Computed values

At the GGA-PBE level, CaZnF4 [P4/mmm] shows a computed minimum vertical band gap of 4.321 eV. In experiments on unstrained C (diamond, Fd-3m), the smallest direct gap is 7.12 eV (single crystal, 133 K, reflectance). According to GW (G0W0@PBE), cubic diamond (C) (+1% biaxial strain in the (001) plane) has a computed minimum vertical band gap of 7.146 eV.